DFT results

| formula | theory | result |
|---|---|---|
| hexagonal YB₂ (10-11)/bcc W (110) | r²SCAN+rVV10 | work of separation 3.68 J/m^2; minimum atom–atom distance between film and substrate 2.15 Å; Φ(film) − Φ(substrate) -0.927 eV |
| Fm-3m CaS(100) on P4/nmm SrTiN2(001) | r²SCAN+rVV10 with HSE06 band edges | valence-band offset (film minus the substrate) -0.0510 eV; conduction-band offset (film minus the substrate) 1.43 eV |
| Cmcm Hf3AlN(010) on P63/mcm Hf5Ge3(10-10), fit 2 | r²SCAN+rVV10 | work of separation 4.13 J/m^2; minimum atom–atom distance between film and substrate 2.83 Å; Φ(film) − Φ(substrate) 0.527 eV |
| fcc Al (111)/rhombohedral ZnCO₃ (10-14) | r²SCAN+rVV10 | minimum atom–atom distance between film and substrate 1.95 Å; interface dipole -0.216 eV |